Calculated properties

| Crystal | Case | Functional | Remark | Result |
|---|---|---|---|---|
| S-substituted amorphous InGaZnO4 (0.9 O/nm² replaced, initially bare surface) | in-plane supercell area: 1.16 nm2 | RPBE//r2SCAN+rVV10 | one patch of a glass that a learned potential made | E_vac(modified) − E_vac(unmodified), each relative to the potential deep in the slab 0.09 eV |
| gaseous MoO2Cl2(py)⁻ | doublet, anion of: dichlorodioxo(pyridine)molybdenum | ωB97X-D3(BJ) | - | maximum Cl–Mo–N valence angle 175 degrees; minimum bond angle θ(Cl–Mo–O) 98 degrees; maximum Cl–Mo–O valence angle 117 degrees; θ_N-Mo-O 84 degrees; angle O-Mo-O 123 degrees |